{"formula": "ZnScGaO₄", "sg": "R3m", "case": "temperature: 300, carriers: electrons, doping: 19", "xc": "r2SCAN's bands with HSE06's correction to the gap (without spin-orbit coupling)", "calculated bandgap used in the calculation [eV]": 4.20}
{"formula": "Ag₃P₁₆I₃", "sg": "Pmn2₁", "xc": "DFT-r2SCAN", "electron band mass [m₀]": 0.29}
{"formula": "K2NbO3(OH)", "sg": "P21", "xc": "DFT-r2SCAN", "static k value": 71.2}
{"formula": "Tl₃VO₄", "sg": "P6₃", "xc": "DFT-r2SCAN", "ρ_calc [g/cm³]": 7.03, "E_hull (compound itself excluded from the hull) [meV atom⁻¹]": -42, "cohesion energy [eV/atom]": 4.47}